(100) Cs₂IrClBr₅ surface (I4mm), 7.4 Å slab
functional: r²SCAN
surface formation energy: 0.11 J/m2

Hf₂Zr₂TiSe₁₀ (Cm), atomically thin sheet, number of layers: 1
functional: HSE06+D3
computed lowest direct bandgap: 0.971 eV